DFT results

- MgSiO3 with an amorphous structure, one He atom, at one cell's bottleneck, in a ring of 2 Mg, 3 Si and 5 O atoms, centred 1.82 Å from the nearest atom of the undisturbed glass, closest contact He to Mg 1.88 Å: PBE0-D3(BJ) on r²SCAN+rVV10 geometries (remark: not checked against measurements; a learned potential made the glass) E_a for permeation (highest transition state on the easiest route through the glass vs. the free gas) 0.75 eV, diffusion barrier (highest point on the lowest-barrier path through the glass, relative to the lowest-energy site) 0.78 eV